Simulation summary

| crystal | case | functional | remark | Fermi level above the amorphous In2O3 VBM at which charge states +2 and 0 have equal formation energy [eV] |
|---|---|---|---|---|
| O vacancy with 2 of its neighboring O swapped for 2 N, near the a-HfO2/a-In2O3 interface | 2.0 Å into the amorphous HfO2 from interface 1 | HISS | one site in one model; the same calculation in HSE06 missed its lab check | 2.75 |